compound, method, room-temperature resistivity [μΩ cm]
CsCl-type PdIn, DFT (PBEsol), 12.4